| compound | space group | theory | remark | energy of mixing from BaCuCrTe3 and BaCuCrS3 in the P21/m structure [meV/atom] |
|---|---|---|---|---|
| Cr2Cu2Ba2Te5S | Pm | PBEsol | doubtful: the cell and its end members may not have kept one structure | 19.60 |